According to GGA-PBEsol, LaCO₃F [P6̄2m] has an ε∞ (isotropic average) of 3.364, a long-wavelength index of refraction (isotropic average) of 1.834 and an optical birefringence (extraordinary minus ordinary) of 0.139.
According to GGA-PBEsol, CsRb₂Bi₃Te₂SSe₃ [Cm] (remark: doubtful) has an ε∞ (isotropic average) of 9.861 and a long-wavelength index of refraction (isotropic average) of 3.140.
At the GGA-PBEsol level, scandium gold oxide (Sc₃AuO₆) [P1̄] shows an ε∞ (isotropic average) of 5.873 and a long-wavelength index of refraction (isotropic average) of 2.423.
According to GGA-PBEsol, Cd2Zn3S2Se3 [Imm2] (+1.5% biaxial strain in the (001) plane, other dimensions held) (remark: doubtful) has an ε∞ (isotropic average) of 7.246 and a long-wavelength index of refraction (isotropic average) of 2.692.
According to r²SCAN, Mg3CdS4 [P-43m] has an ε∞ (isotropic average) of 4.132, a long-wavelength index of refraction (isotropic average) of 2.033 and an optical birefringence (extraordinary minus ordinary) of 0.000.
According to LDA, AgBC₄N₄ [P4̄3m] has an ε∞ (isotropic average) of 2.530, a long-wavelength index of refraction (isotropic average) of 1.591 and an optical birefringence (extraordinary minus ordinary) of 0.000.
At the r²SCAN level, NaLa₂TaS₂O₄ [P1] shows an ε∞ (isotropic average) of 4.791 and a long-wavelength index of refraction (isotropic average) of 2.189.
As measured, unstrained SiO2 (phase not stated) has an electronic permittivity of 2.3 (square of refractive index). As measured, unstrained SiO2 (tridymite) has a refractive index of 1.47 (at 589 nm). At the r²SCAN+D4 level, SiO₂ [P2₁/c] (+1.5% (100) biaxial strain, out-of-plane dimension fixed) shows an ε∞ (isotropic average) of 2.149 and a long-wavelength index of refraction (isotropic average) of 1.466.